Computed values

[r2SCAN] UCoB4 (Pbam): net spin moment = 0.00 Bohr magnetons per atom
[r2SCANh] BaBeGe2S6 (C2): calculated bandgap = 3.48 eV